DFT results

formula, symmetry, system, experiment, functional, remark, result
Mg2BN2Cl, #15, -, -, DFT-PBEsol, -, lowest optical-branch frequency at the BZ center (negative for an imaginary mode) 55.27 1/cm; average ε_∞ 3.421; zero-frequency electronic refractive index (directional average) 1.850
Rb4SeTe, R-3m, -, -, AM05, -, average ε_∞ 3.374; zero-frequency electronic refractive index (directional average) 1.837; refractive index difference n_e − n_o 0.001
In4Se3S, #8, -, -, PET-OMAD-S+D3(BJ) (machine-learned potential), -, Voigt–Reuss–Hill shear modulus 18.52 GPa; Hill-averaged Young's modulus 47.13 GPa; VRH Poisson's ratio 0.272
Sr5Ga, #123, in the Ca5Ga lattice, -, DFT-PBEsol, -, resistivity ρ at 300 K 81.9 μΩ-cm
Sr2AuBiO6, #12, ε_biax = -0.8% in the (010) plane, -, DFT-PBEsol, -, lowest optical-branch frequency at the BZ center (negative for an imaginary mode) 70.20 1/cm; average ε_∞ 5.522; zero-frequency electronic refractive index (directional average) 2.350
TaNbAsP, #25, -, -, hybrid DFT (HSE06), -, cell volume per atom 16.4 A^3/atom
BaIn2O4, I41/amd, on the lattice of BaAu2O4, -, DFT (r2SCAN), -, static dielectric constant ε_0 10.4
InGeTe, #12, -, -, optPBE-vdW, -, calculated bandgap 0.00 eV
Mg2PH, #166, -, -, HSE12, -, calculated lowest direct band-gap energy E_dir 3.857 eV
AlNbO4, #216, -, -, r2SCAN+D3(BJ)-ATM, without LO-TO splitting, highest-frequency Γ mode without LO–TO splitting 1047 1/cm
In2SbTe, P4/mmm, -, -, HISS, -, calculated bandgap 0.00 eV
Ba2Au, #139, -, -, hybrid DFT (HSE06), -, cell volume per atom 42.6 A^3/atom
Sr2AgAl, #225, -, -, DFT (LDA), -, lowest optical-branch frequency at the BZ center (negative for an imaginary mode) 64.76 1/cm
Ga3In2Bi5, #119, ε_biax = +1.6% in the (100) plane, -, HSE12, -, calculated bandgap 0.00 eV
Cd2Pb2AsP2Sb, #5, -, -, SCAN+rVV10, -, cell volume per atom 29.2 A^3/atom
Hf2TaZr3N6, #155, -, -, DFT-PBEsol, -, E_f -1.77 eV/atom
L12 VRh3, -, "under uniaxial strain of +1.5% in the [111] direction, other dimensions fixed", -, hybrid DFT (HSE06), -, calculated bandgap 0.00 eV
HgZn5S4Te2, #146, -, -, DFT (r2SCAN), -, lowest optical-branch frequency at the BZ center (negative for an imaginary mode) 40.45 1/cm
ZrV4Hf, #216, in the ZrV4W lattice, -, optB88-vdW, "doubtful: the average over energy may be far from the value at the Fermi level itself, and can even change the other way", density of electronic states g(E) within roughly 0.2 eV on either side of the Fermi level 1.697 states/eV per atom
ScAlN2, #123, -, -, DFT (LDA), -, calculated bandgap 0.61 eV
CdHg3Tl4Cl4, #121, -, -, hybrid DFT (HSE06), -, E_f -0.65 eV/atom
ZrFe4Pd, #216, -, -, OFR2, -, cell volume per atom 13.2 A^3/atom
CsNO2, Imm2, -, -, mBJ, -, calculated lowest direct band-gap energy E_dir 4.452 eV
Ti2SnPtS8, #156, -, -, DFT (LDA), doubtful: the gap is so narrow that the bands may be crossed or inverted, calculated lowest direct band-gap energy E_dir 0.397 eV
TiIr, Cmcm, -, -, DFT-PBEsol, -, E_f -0.86 eV/atom
ScPdIn5, #123, -, -, BEEF-vdW, -, cell volume per atom 23.7 A^3/atom
Mg2GeO4, Fd-3m, -2% biaxial strain in the (001) plane, "Mg2GeO4 (spinel, Fd-3m): optical gap 5.1 eV (film, spectroscopic ellipsometry)", DD-r2SCANH, -, calculated lowest direct band-gap energy E_dir 7.277 eV
CSe2, #64, under 1.5 GPa pressure, -, PET-OMAD-S+D3(BJ) (machine-learned potential), doubtful: it relaxed to a cell whose proportions differ from the given one's by over 8%, cell volume per atom 22.0 A^3/atom
IrSbP, #14, -, -, DFT-PBEsol, -, E_f -0.60 eV/atom
CdMg3O4, Cmmm, -, -, hybrid DFT (HSE06), -, calculated lowest direct band-gap energy E_dir 4.095 eV
ZrHfRu2, #123, -, -, PET-OMat-S (machine-learned potential), -, elastic modulus C44 67.63 GPa; VRH Poisson's ratio 0.296; isotropic aggregate V_P 5.193 km/s; shear sound speed (polycrystalline) 2.796 km/s; Debye temperature (elastic) 359.5 K
Cu3AgBr4Cl4, C2/m, -, -, OFR2, doubtful: it includes the strain energy of another functional's geometry, ΔE_mix vs. P2/m AgBrCl and P2/m CuBrCl -3.935 meV per atom